With HSE06, we obtain for Ga on Al's site next to interstitial Cu in alpha-Al2O3 in R-3c (charge +3, spin 1, about C1 symmetry, nucleus: O with 1 Cu at 1.92 Å and 4 Al at 1.92 to 2.12 Å, 1.92 Å from the atom with the most spin) a ¹⁷O A-tensor eigenvalue of smallest magnitude of -3.66 MHz, a ¹⁷O principal hyperfine coupling constant (middle by magnitude) of -3.74 MHz, a largest-magnitude principal value of the ¹⁷O hyperfine tensor of -48.6 MHz and a core-polarization contribution to the ¹⁷O isotropic hyperfine coupling constant of 11.8 MHz.